hybrid DFT (HSE06) run on hexagonal WTa5N6 (P-6) (remark: doubtful: it includes the strain energy of another functional's geometry) finished: E_form = -1.06 eV atom⁻¹
hybrid DFT (HSE06) run on tetragonal IrLaMgGe2 (I-4m2) finished: atomic volume = 19.5 Å^3/atom